DFT results

Formula; Symmetry; System; Theory; Remark; Result
Si2CGe; P3m1, trigonal; +1% biaxial strain in the (0001) plane; PBE; -; near-Fermi-level density of states (DOS, window half-width ≈ 0.4 eV) 0.213 states/eV per atom
Fe3SeTe2; P4mm, tetragonal; -; LDA; -; "near-Fermi-level density of states (DOS, window half-width ≈ 0.4 eV) 0.853 states/eV per atom; spin polarization near EF -7.34 %; maximum site-projected spin moment 2.074 Bohr magnetons"
RhCo2; P-6m2; +1% uniaxial strain along [0001]; PBE; -; "near-Fermi-level density of states (DOS, window half-width ≈ 0.4 eV) 1.124 states/eV per atom; spin polarization near EF -32.07 %; maximum site-projected spin moment 1.940 Bohr magnetons; longitudinal stress in uniaxial tension (+) or compression (−) 3.357 GPa"
spinel AlV2O4; Fd-3m, cubic; -; PBEsol; -; "near-Fermi-level density of states (DOS, window half-width ≈ 0.4 eV) 0.615 states/eV per atom; spin polarization near EF 3.28 %; maximum site-projected spin moment 0.396 Bohr magnetons"
HfTaV4N6; P3m1; -2.4% biaxial strain in the (10-10) plane; revPBE; -; near-Fermi-level density of states (DOS, window half-width ≈ 0.4 eV) 0.631 states/eV per atom
tantalum vanadium sulfide (TaVS5); C2/m, monoclinic; -; PBEsol; -; near-Fermi-level density of states (DOS, window half-width ≈ 0.4 eV) 0.552 states/eV per atom
zirconium cobalt germanide (ZrCo6Ge6); P6/mmm, hexagonal; +0.8% biaxial strain in the (11-20) plane; PBE+SOC; -; near-Fermi-level density of states (DOS, window half-width ≈ 0.4 eV) 0.701 states/eV per atom
tantalum niobium nitride (TaNb2N3); Amm2, orthorhombic; +2% uniaxial strain along [100], other dimensions held; PBE; -; "near-Fermi-level density of states (DOS, window half-width ≈ 0.4 eV) 0.193 states/eV per atom; strain energy per atom 7.724 meV per atom; longitudinal stress in uniaxial tension (+) or compression (−) 11.73 GPa"
hafnium zirconium tantalum selenide (Hf2ZrTaSe8); P2/m, monoclinic; +0.5% uniaxial strain along [010]; PBE+D3(BJ); doubtful; near-Fermi-level density of states (DOS, window half-width ≈ 0.4 eV) 0.272 states/eV per atom
copper zinc oxide (CuZnO2); P3m1, trigonal; -; PBEsol; -; "near-Fermi-level density of states (DOS, window half-width ≈ 0.4 eV) 0.647 states/eV per atom; Hill shear modulus 26.59 GPa; VRH Young's modulus 75.27 GPa; elastic stiffness c11 188.4 GPa; elastic stiffness c12 133.2 GPa; elastic stiffness c13 119.0 GPa"
hafnium zirconium molybdenum nitride (HfZr3Mo2N6); P-3m1, trigonal; +1% biaxial strain in the (11-20) plane, other dimensions held; PBEsol; -; "near-Fermi-level density of states (DOS, window half-width ≈ 0.4 eV) 0.425 states/eV per atom; strain energy per atom 4.765 meV per atom; mean in-plane stress (negative in compression) 6.900 GPa"
AlB2As3; P-6m2, hexagonal; at 6 GPa; optB88-vdW; -; near-Fermi-level density of states (DOS, window half-width ≈ 0.4 eV) 0.261 states/eV per atom
palladium nickel silicide (PdNi4Si10); Immm, orthorhombic; -; PBE; -; near-Fermi-level density of states (DOS, window half-width ≈ 0.4 eV) 0.298 states/eV per atom
tantalum molybdenum sulfide (TaMo3S8); Imm2, orthorhombic; -0.75% biaxial strain in the (010) plane; LDA; -; near-Fermi-level density of states (DOS, window half-width ≈ 0.4 eV) 0.277 states/eV per atom
intermetallic LaMnZn2; P4/mmm, tetragonal; spins alternating (100) planes; PBEsol; -; "near-Fermi-level density of states (DOS, window half-width ≈ 0.4 eV) 0.861 states/eV per atom; maximum site-projected spin moment 3.356 Bohr magnetons; energy difference ΔE with respect to the ferromagnetically initialised state 70.44 meV per Mn atom"
TiVO4; Pnc2; -2.4% biaxial strain in the (100) plane; PBE; -; "near-Fermi-level density of states (DOS, window half-width ≈ 0.4 eV) 0.408 states/eV per atom; spin polarization near EF 97.38 %; maximum site-projected spin moment 1.080 Bohr magnetons"
GaSiGe2; P2; -; MS2; doubtful; near-Fermi-level density of states (DOS, window half-width ≈ 0.4 eV) 0.323 states/eV per atom
SnMo3Se2Te6; Cm, monoclinic; -; LDA; -; near-Fermi-level density of states (DOS, window half-width ≈ 0.4 eV) 0.360 states/eV per atom
Pb3PSb; P2, monoclinic; P2 order; WC; -; near-Fermi-level density of states (DOS, window half-width ≈ 0.4 eV) 0.382 states/eV per atom
TiAl2NbCo8; R3m; -; LDA; -; "near-Fermi-level density of states (DOS, window half-width ≈ 0.4 eV) 1.353 states/eV per atom; spin polarization near EF -21.64 %; maximum site-projected spin moment 0.745 Bohr magnetons"
PtSeTe; P3m1; P3m1 order with 75% unlike pairs; PBE+D3(BJ); -; "near-Fermi-level density of states (DOS, window half-width ≈ 0.4 eV) 0.346 states/eV per atom; energy measured from that of the P-3m1 ordering with an unlike-pair fraction of 50% -5.498 meV per atom"
InBiGaAlSb4; Aem2; -2% biaxial strain in the (100) plane; r²SCAN; -; "near-Fermi-level density of states (DOS, window half-width ≈ 0.4 eV) 0.207 states/eV per atom; strain energy per atom 5.326 meV per atom; mean in-plane stress (negative in compression) -1.170 GPa"
intermetallic RhCo; R-3m, rhombohedral; -; rSCAN; -; "near-Fermi-level density of states (DOS, window half-width ≈ 0.4 eV) 1.057 states/eV per atom; spin polarization near EF -55.13 %; maximum site-projected spin moment 2.180 Bohr magnetons"
WSi3O8; Cmmm, orthorhombic; -; PBE; -; near-Fermi-level density of states (DOS, window half-width ≈ 0.4 eV) 0.324 states/eV per atom